First-principles data

At the mBJ level, Cs6PtO2 (P-31m) shows a theoretical difference between the lowest direct gap and the fundamental band gap in mBJ of 0.02 eV.